Compound; Space group; Case; Functional; Remark; Result
amorphous In-Ga mixed oxide with a molar In-to-Ga ratio of 1:1; -; O atom (bonded to 1 In and 2 Ga at 1.84 to 2.08 Å), quenched structure 1, no defects; HSE06 on r2SCAN geometries; "such values missed their lab check; a learned potential made the glass"; NQCC C_Q for ¹⁷O 5.72 MHz
LaPt2B; P6_222; relaxed using the r2SCAN functional; HSE06 + Boltzmann transport with a constant mean free path; the same calculation in r2SCAN missed its lab check; "effective carrier density derived from the magnitude of the averaged Hall coefficient at 295 K 0.886 ×10²² cm⁻³; 295 K Hall mobility per nm of MFP 2.19 cm²/(V s)"
bare (0001) face of ruthenium; -; "H2O adsorbed on a full inhibitor layer of bis(dimethylamino)dimethylsilane (bound by SiMe2(NMe2)2 → SiC6H17N2* + ½ H2; 1.9 per nm²), supercell area 1.57 nm², p_gas = 10 Pa"; transition-state theory on rev-vdW-DF2//r2SCAN+rVV10; "r2SCAN+rVV10 missed its lab check on layers' densities and losses; the reference surface relaxed to a lower form"; log10(θ) at adsorption-desorption equilibrium for the intact molecule, 250 °C, reactions ignored -7.9
monoclinic gallium sesquioxide; -; As-on-O substitution, 4i lattice site bonded to 3 Ga, mean bond length 1.87 Å, best-case growth environment, elemental-referenced chemical potentials of 0 eV (As) and -2.88 eV (O); r2SCAN with HSE06 band edges + a polaron self-interaction correction; not checked against measurements; formation energy E_f of the defect with charge 0 for a Fermi level at the top of the valence band 4.12 eV
amorphous InGaZnO4 of low density (4.75 g/cm³); -; "In atom (with a share of the trapped electrons; neighbours O at 2.15, 2.27 and 2.28 Å; nearest metal In at 3.06 Å; 2.64 Å from the defect) at interstitial H (charge -1; as a hydroxyl; nearest metals Ga at 2.3 Å, Zn at 2.4 Å, In at 2.6 Å, Zn at 2.9 Å and In at 3.0 Å)"; LAK on r2SCAN geometries; "such values missed their lab check, which had only other elements; a learned potential made the glass; metals trap two of the electrons, and in HSE06 such forms are almost never as stable as charge +1"; "¹¹⁵In nuclear quadrupole coupling constant (C_Q) -292 MHz; EFG asymmetry parameter η 0.34"
interstitial H in amorphous In-Ga oxide (In:Ga = 3:1); -; 180-atom sample no. 1; HISS; "a learned potential made the glass; the activation energy is too high, to judge by measurements; the highest saddle's energy is only estimated"; long-range migration barrier from the lowest-energy site, charge state +1 1.44 eV
extra H atom at an interstitial site in an m-HfO2(010) stack between TiN(001) electrodes, O-enriched by 3.7 per nm²; -; d = 2.2 Å from the electrode's outermost plane, interface 1, 9.4×10¹³ cm^-2; HSE06 hybrid DFT; "one site in one model; only its sign was checked against measurements"; electron barrier shift (positive for an increase in effective work function) 0.04 eV
the V adatom on Si-terminated C40 VSi2(10-10); -; top atoms shifted to the lowest form found in the cut's own cell; GGA-PBEsol; "the same calculation in r2SCAN missed its lab check on pure metals' adatoms; its lowest form is Si vacancy plus Si adatom plus V adatom; a lower path may exist; uses lower magnetic states in which it wasn't relaxed; this form of the face wouldn't be stable in equilibrium; the path runs obliquely to this direction"; "diffusion barrier Em along [010] 1.86 eV; diffusion activation energy Q = E_f + Em along [010], stoichiometric crystal at 300 °C 2.58 eV; transition-state energy relative to the unreconstructed defect for migration along [010] 1.58 eV; hopping barrier across [010] 1.86 eV; Q⊥ (E_f + Em) for diffusion perpendicular to [010], stoichiometric crystal at 300 °C 2.58 eV; relative saddle energy (path ⊥ [010], unreconstructed defect taken as zero) 1.58 eV"